DFT results

With r2SCAN meta-GGA, we obtain for G-phase Al16Co7Hf6 a distance between the nearest cobalt and aluminum atoms of 2.43 Å and a distance between the nearest hafnium and aluminum atoms of 2.83 Å. Calculations on tetragonal Pt12Mn3Sb in P4/mmm, no. 123 with r2SCAN meta-GGA yield a Mn 3d electron count per atom (filled states) of 5.5, a centroid of the occupied Mn 3d PDOS (E_F = 0) of -2.88 eV, a Pt 5d electron count per atom (filled states) of 9.0, a centroid of the occupied Pt 5d PDOS (E_F = 0) of -3.46 eV, a Sb 5s electron count per atom (filled states) of 1.7 and a centroid of the occupied Sb 5s PDOS (E_F = 0) of -10.16 eV. Calculations on rhombohedral AlAg2PdY4 in R-3m, no. 166 with r2SCAN meta-GGA yield a Bader volume averaged over Y sites of 16.9 Å³, a Bader volume averaged over Pd sites of 31.1 Å³, a Bader volume averaged over Ag sites of 28.8 Å³ and a Bader volume averaged over Al sites of 29.3 Å³. Calculations on Ga4Al3 in C2/m with r2SCAN meta-GGA yield a volume-normalized absorption cross section of a small nanosphere in water (400–700 nm) of 2.8 μm²/μm³ and a volume-normalized absorption cross section of a small nanosphere in water (700–1350 nm) of 0.78 μm²/μm³. Calculations on CuPtF6 in P-1 with r²SCAN shifted to the HSE06 gap yield a direct absorption onset at α = 1 μm⁻¹ of 3.29 eV, a calculated absorption edge offset above E_g of 0.07 eV, a direct absorption onset at α = 10 μm⁻¹ of 4.20 eV, an absorption coefficient at 589 nm from direct transitions of 0.00 per μm and an ideal solar cell efficiency for a 0.5 μm thick absorber with direct absorption only of 1.7 %. Calculations on C6H2Cl4InN2S4 in Cmcm with r²SCAN+rVV10 yield an In 5s electron count per atom (filled states) of 0.8, a band center ε_5s − E_VBM of occupied In states of -7.63 eV, an In 5p electron count per atom (filled states) of 0.8, a band center ε_5p − E_VBM of occupied In states of -4.12 eV, a C 2p electron count per atom (filled states) of 2.6 and a band center ε_2p − E_VBM of occupied C states of -6.26 eV. With r2SCAN meta-GGA, we obtain for monoclinic ScCaBO4 in P21/m, no. 11 a Sc 3d electron count per atom (filled states) of 1.2, a band center ε_3d − E_VBM of occupied Sc states of -2.89 eV, a B 2p electron count per atom (filled states) of 0.9, a band center ε_2p − E_VBM of occupied B states of -4.92 eV, an O 2p electron count per atom (filled states) of 5.0 and a band center ε_2p − E_VBM of occupied O states of -2.68 eV. With r2SCAN meta-GGA, we obtain for orthorhombic AlScSi in Cmcm, no. 63 an ε_2^inter(3 eV) of 19 and an ε_2^inter(5 eV) of 11. With r²SCAN+rVV10, we obtain for trigonal CeAg2K3Cl9 in P-3m1, no. 164 a K 3p electron count per atom (filled states) of 6.0, a band center ε_3p − E_VBM of occupied K states of -13.43 eV, an Ag 4d electron count per atom (filled states) of 9.8, a band center ε_4d − E_VBM of occupied Ag states of -2.43 eV, a Ce 5d electron count per atom (filled states) of 2.0 and a Ce 4f electron count per atom (filled states) of 1.0. Calculations on the Mössbauer hyperfine parameters of 119Sn in monoclinic Sn5Al2La5 in C2/m, no. 12 with r2SCAN meta-GGA yield a site-averaged isomer shift δ_IS (CaSnO3 or SnO2 reference) of 1.96 mm/s. Calculations on orthorhombic Al5GaRu6 in Immm, no. 71 with r2SCAN meta-GGA yield an ε′(633 nm) of -4.0 and an imaginary part of the dielectric constant at a wavelength of 633 nm of 2.8. Calculations on triclinic C24H38N6O4P2PdS4 in P-1, no. 2 with r²SCAN+rVV10 yield an E_f of -0.2 eV atom⁻¹. With HSE06 hybrid DFT, we obtain for orthorhombic Ce4N2Se3 in Pnma, no. 62 a calculated band gap of 1.8 eV. With r2SCAN meta-GGA, we obtain for tetragonal CoLa2CaSr in P4/mmm, no. 123 a V_zz(Co) of -8.65 ×10²¹ V/m², a cobalt electric field gradient (EFG) asymmetry parameter of 0.00, an absolute value of eQV_zz/h at the cobalt nucleus of 87.9 MHz and a highest Co NQR frequency of 18.8 MHz. Calculations on tetragonal AlSc4Ge7 in I-4m2, no. 119 with r2SCAN meta-GGA yield an E_f of -0.6 eV atom⁻¹. Calculations on monoclinic Zr5HfP6 in C2/m, no. 12 with r2SCAN meta-GGA yield an E_f of -1.5 eV atom⁻¹. Calculations on orthorhombic NdSb2 in Cmce, no. 64 with r²SCAN+rVV10 (remark: 4f levels left out) yield a calculated band gap of 0.0 eV. With r²SCAN+rVV10, we obtain for trigonal Bi2Ni3 in P-3m1, no. 164 a resistivity–mean free path product along the worst axis of 15.1 ×10⁻¹⁶ Ω m². With r²SCAN + SOC, we obtain for RbNbMoO6 in P3 a spin splitting of the valence band of 2 meV and a spin splitting Δ_CB of 45 meV. Calculations on Mg2RhAg in P4/mmm with r2SCAN meta-GGA yield a reflectivity (450 nm) of 47 %, a reflectivity (550 nm) of 65 %, a reflectivity (633 nm) of 74 % and a reflectivity (650 nm) of 74 %. Calculations on monoclinic NiCoP2O8 in P21/m, no. 11 with r²SCAN+U shifted to the HSE06 gap yield a zero-frequency electronic refractive index of 2.42, an ε_inf of 5.84, an index of refraction at 589 nm of 2.17, a birefringence in the long-wavelength limit of 0.684, a birefringence Δn at 589 nm of 1.497 and a direct absorption onset at α = 1 μm⁻¹ of 1.65 eV. Calculations on monoclinic Cu2Ni5La4 in P2/m, no. 10 with r2SCAN meta-GGA yield a volume-normalized absorption cross section of a small nanosphere in water (400–700 nm) of 14 μm²/μm³ and a volume-normalized absorption cross section of a small nanosphere in water (700–1350 nm) of 5.3 μm²/μm³. With r2SCAN meta-GGA, we obtain for Rb2Sc4O7 in P-31m a K/μ of 2.09, a v_l of 6.61 km/s, a shear-wave speed c_s of 3.57 km/s, a mean acoustic wave velocity of 3.99 km/s, a Debye temperature T_D of 486 K and a glass limit of κ_lat of 1.3 W/(m K). Calculations on triclinic TiRbSeS2 in P-1, no. 2 with r²SCAN+rVV10 yield a distance between the nearest titanium and sulfur atoms of 2.26 Å, a nearest-neighbour spacing d(Se–Se) of 2.40 Å and a distance between the nearest rubidium and sulfur atoms of 3.33 Å. With r²SCAN+U, we obtain for monoclinic WCrO4 in P21/c, no. 14 a shear modulus G of 115 GPa, an E of 297 GPa, a Poisson's ratio of 0.29, a ρ of 7.74 g/cm³, a bulk modulus (K) of 237 GPa and a universal anisotropy index (5G_V/G_R + K_V/K_R − 6) of 1.5. Calculations on tetragonal Al5PtFe4 in P4/mmm, no. 123 with r2SCAN meta-GGA yield a total magnetic moment per atom of 0.0 μB per atom. Calculations on tetragonal TlLi2I2Br in P-4m2, no. 115 with r²SCAN+rVV10 yield a Tl 6s electron count per atom (filled states) of 2.0, a band center ε_6s − E_VBM of occupied Tl states of -3.92 eV, a Tl 6p electron count per atom (filled states) of 0.9, an I 5p electron count per atom (filled states) of 5.5, a band center ε_5p − E_VBM of occupied I states of -1.17 eV and a Br 4p electron count per atom (filled states) of 5.7. Calculations on CaMg3Rh in P21/m with r2SCAN meta-GGA yield a resistivity–mean free path product along the worst axis of 20.4 ×10⁻¹⁶ Ω m². With r²SCAN+rVV10, we obtain for triclinic (NH3OH)C3H2O2N9 in P1, no. 1 an E_f of 0.0 eV atom⁻¹. Calculations on Sr3Ni4Ge4 in I-43m with r2SCAN meta-GGA yield an ε_2^inter(3 eV) of 9.0 and an ε_2^inter(5 eV) of 7.0. With r2SCAN meta-GGA, we obtain for orthorhombic Pt2Pd4Ni in Cmmm, no. 65 a mean interband ε″ (800–2500 nm) of 66. With r²SCAN+rVV10, we obtain for BiZr4Te3 in Pmmn a reflectivity (450 nm) of 43 %, a reflectivity (550 nm) of 47 %, a reflectivity (633 nm) of 48 % and a reflectivity (650 nm) of 48 %.